Si vacancy containing 4 H atoms close to the interface between Si3N4 and the underlying Si(001), in the silicon, 1.2 Å away from interface 1 by HISS (remark: one site in one model; includes a wider rearrangement of the stack; its rebonding leaves an atom further out short of a bond; not checked against measurements) => energy released on binding 4 free H atoms at constant charge 0 11.94 eV, binding energy relative to 4 free H atoms (positive if bound), Fermi level at the VBM of Si 11.94 eV
Si vacancy containing 4 H atoms close to the interface between Si2N2O and the underlying Si(001), in the silicon, 3.5 Å away from interface 1 by HISS (remark: one site in one model; a broken-symmetry spin state; not checked against measurements) => energy released on binding 4 free H atoms at constant charge 0 13.30 eV, binding energy relative to 4 free H atoms (positive if bound), Fermi level at the VBM of Si 13.16 eV, Eb relative to 4 isolated H atoms (Eb > 0 if bound), EF at midgap of Si 13.30 eV